Simulation summary

compound & space group & theory & volume [Å^3/atom] \\
\hline
NiBaPF & P4/nmm & DFT (r2SCAN) & 18.7 \\
TaRh2 & Cmmm & DFT-LDA & 14.4 \\
Cu$_2$CsF$_3$ & Immm & DFT (PBEsol) & 16.5 \\
V$_2$TaHf$_3$ & P4mm & hybrid DFT (HSE06) & 18.8 \\